Q: What does r2SCAN+rVV10, for the best-conducting or the mean polarisation give for cubic ZnPtMg2 (space group Fm-3m, #225)?
A: The ħω_p of the lowest plasmon (most conductive polarisation or polarisation average) is 14.32 eV.

Task: estimate the r2SCAN, for the best-conducting or the mean polarisation result for YNiGa (space group Pnma).
Answer: ħω_p of the lowest plasmon (most conductive polarisation or polarisation average) 14.06 eV

Task: estimate the PBEsol, for the best-conducting or the mean polarisation result for SrCa2Hg2 (space group I4/mmm) (wavelength: 532, thickness: 10).
Answer: ħω_p of the lowest plasmon (most conductive polarisation or polarisation average) 6.88 eV

Task: estimate the r2SCAN, for the best-conducting or the mean polarisation result for hexagonal Tl5Li3Sb (space group P63/mcm, #193).
Answer: ħω_p of the lowest plasmon (most conductive polarisation or polarisation average) 10.78 eV

Q: What does r2SCAN, for the best-conducting or the mean polarisation give for tetragonal Ni2BaGe2 (space group I4/mmm, #139)?
A: The ħω_p of the lowest plasmon (most conductive polarisation or polarisation average) is 12.17 eV.

Task: estimate the r2SCAN+rVV10, for the best-conducting or the mean polarisation result for trigonal Zr2BaS3 (space group P-3m1, #164) (remark: above a zero of ε1 at 2.93 eV that is too damped to count).
Answer: ħω_p of the lowest plasmon (most conductive polarisation or polarisation average) 13.01 eV

Task: estimate the r2SCAN, for the best-conducting or the mean polarisation result for Ti2SnC MAX phase (space group P63/mmc).
Answer: ħω_p of the lowest plasmon (most conductive polarisation or polarisation average) 16.18 eV

Task: estimate the r2SCAN, for the best-conducting or the mean polarisation result for Hf2BTe MAX phase.
Answer: ħω_p of the lowest plasmon (most conductive polarisation or polarisation average) 18.64 eV

Q: What does r2SCAN+rVV10, for the best-conducting or the mean polarisation give for tetragonal ZrCa3N4 (space group I4/mmm, #139)?
A: The ħω_p of the lowest plasmon (most conductive polarisation or polarisation average) is 1.91 eV.

Q: What does r2SCAN, for the best-conducting or the mean polarisation give for hexagonal Zn4CuCa (space group P-6m2, #187)?
A: The ħω_p of the lowest plasmon (most conductive polarisation or polarisation average) is 11.72 eV.

Task: estimate the r2SCAN, for the best-conducting or the mean polarisation result for Heusler LiAg2In (space group Fm-3m).
Answer: ħω_p of the lowest plasmon (most conductive polarisation or polarisation average) 2.60 eV

Q: What does PBEsol, for the best-conducting or the mean polarisation give for orthorhombic Li4KSb4 (space group Immm, #71) (wavelength: 633, thickness: 10)?
A: The ħω_p of the lowest plasmon (most conductive polarisation or polarisation average) is 12.56 eV.

Q: What does r2SCAN, for the best-conducting or the mean polarisation give for hexagonal NbSnS2 (space group P-6m2, #187)?
A: The ħω_p of the lowest plasmon (most conductive polarisation or polarisation average) is 3.96 eV.

Q: What does PBEsol, for the best-conducting or the mean polarisation give for Th2MgTe (space group Fm-3m) (wavelength: 633, thickness: 10)?
A: The ħω_p of the lowest plasmon (most conductive polarisation or polarisation average) is 13.85 eV.

Task: estimate the r2SCAN, for the best-conducting or the mean polarisation result for tetragonal Ni2CaAs2 (space group I4/mmm, #139) (wavelength: 520, thickness: 10).
Answer: ħω_p of the lowest plasmon (most conductive polarisation or polarisation average) 2.81 eV

Q: What does r2SCAN, for the best-conducting or the mean polarisation give for tetragonal Pt2SrSi2 (space group P4/nmm, #129) (remark: above a zero of ε1 at 2.71 eV that is too damped to count)?
A: The ħω_p of the lowest plasmon (most conductive polarisation or polarisation average) is 16.65 eV.

Task: estimate the r2SCAN, for the best-conducting or the mean polarisation result for CaNi2Si2 (space group I4/mmm).
Answer: ħω_p of the lowest plasmon (most conductive polarisation or polarisation average) 16.70 eV

Q: What does r2SCAN+rVV10, for the best-conducting or the mean polarisation give for CuSe (space group Pmmn)?
A: The ħω_p of the lowest plasmon (most conductive polarisation or polarisation average) is 2.73 eV.

Q: What does r2SCAN, for the best-conducting or the mean polarisation give for Ca2AuIn (space group P4/mmm)?
A: The ħω_p of the lowest plasmon (most conductive polarisation or polarisation average) is 11.04 eV.

Task: estimate the r2SCAN, for the best-conducting or the mean polarisation result for rhombohedral GaPd2Sr (space group R-3m, #166) (remark: above a zero of ε1 at 6.61 eV that is too damped to count).
Answer: ħω_p of the lowest plasmon (most conductive polarisation or polarisation average) 10.35 eV

Q: What does r2SCAN, for the best-conducting or the mean polarisation give for cubic Re2WZr (space group Fm-3m, #225)?
A: The ħω_p of the lowest plasmon (most conductive polarisation or polarisation average) is 15.24 eV.

Task: estimate the r2SCAN, for the best-conducting or the mean polarisation result for tetragonal Al2Zn2Ca (space group I4/mmm, #139) (remark: above a zero of ε1 at 1.52 eV that is too damped to count).
Answer: ħω_p of the lowest plasmon (most conductive polarisation or polarisation average) 13.10 eV

Task: estimate the PBE, for the best-conducting or the mean polarisation result for LiMgPd (space group Pnma) (wavelength: 633, thickness: 10).
Answer: ħω_p of the lowest plasmon (most conductive polarisation or polarisation average) 7.28 eV

Q: What does PBEsol, for the best-conducting or the mean polarisation give for Au2GaAl3 (space group Pn-3m) (wavelength: 633, thickness: 10) (remark: above a zero of ε1 at 1.89 eV that is too damped to count)?
A: The ħω_p of the lowest plasmon (most conductive polarisation or polarisation average) is 15.78 eV.

Task: estimate the r2SCAN, for the best-conducting or the mean polarisation result for tetragonal ThSb2 (space group P4/nmm, #129) (remark: above a zero of ε1 at 1.64 eV that is too damped to count).
Answer: ħω_p of the lowest plasmon (most conductive polarisation or polarisation average) 15.17 eV

Q: What does r2SCAN, for the best-conducting or the mean polarisation give for monoclinic NbTiSe4 (space group P2/m, #10) (remark: above a zero of ε1 at 2.23 eV that is too damped to count)?
A: The ħω_p of the lowest plasmon (most conductive polarisation or polarisation average) is 20.00 eV.

Q: What does r2SCAN+rVV10, for the best-conducting or the mean polarisation give for rhombohedral Ti2MgB2O2 (space group R-3m, #166)?
A: The ħω_p of the lowest plasmon (most conductive polarisation or polarisation average) is 10.86 eV.

Q: What does r2SCAN+rVV10, for the best-conducting or the mean polarisation give for rhombohedral IrPd3KTe5 (space group R3m, #160) (remark: above a zero of ε1 at 0.83 eV that is too damped to count)?
A: The ħω_p of the lowest plasmon (most conductive polarisation or polarisation average) is 16.43 eV.

Q: What does r2SCAN, for the best-conducting or the mean polarisation give for cubic Pt2Ra (space group Fd-3m, #227)?
A: The ħω_p of the lowest plasmon (most conductive polarisation or polarisation average) is 7.75 eV.

Q: What does r2SCAN, for the best-conducting or the mean polarisation give for orthorhombic NiScGe (space group Pnma, #62)?
A: The ħω_p of the lowest plasmon (most conductive polarisation or polarisation average) is 16.87 eV.

Task: estimate the PBE, for the best-conducting or the mean polarisation result for orthorhombic GaIrCa (space group Pnma, #62) (wavelength: 633, thickness: 10).
Answer: ħω_p of the lowest plasmon (most conductive polarisation or polarisation average) 13.18 eV

Q: What does r2SCAN, for the best-conducting or the mean polarisation give for orthorhombic PdY3 (space group Pnma, #62) (remark: above a zero of ε1 at 0.33 eV that is too damped to count)?
A: The ħω_p of the lowest plasmon (most conductive polarisation or polarisation average) is 12.13 eV.